Simulation summary

1. Zr2V3Fe (R-3m): PBE formation energy -0.14 eV atom⁻¹
2. MoCs$_2$I$_3$Br$_3$ (Amm2, #38): r²SCAN+rVV10 formation energy -1.15 eV atom⁻¹